Computed values

Q: What does r²SCAN give for O trapped at a vacancy of N in TaN (P-62m) (remark: not checked against measurements)?
A: The log10 of the vacancies per host atom needed to trap half of the O (100 °C) is -27.7, the log10 of the vacancies per host atom needed to trap half of the O (400 °C) is -15.6 and the log10 of the vacancies per host atom needed to trap half of the O (800 °C) is -10.1.